- Cs4Zn2SnSi (Amm2): hybrid DFT (HSE06) enthalpy of formation -0.10 eV atom⁻¹
- Hf₂ZrPd₃Zn₆ (Imm2, #44): hybrid DFT (HSE06) density of states N(E) averaged over approximately EF ± 0.4 eV 0.345 states/eV per atom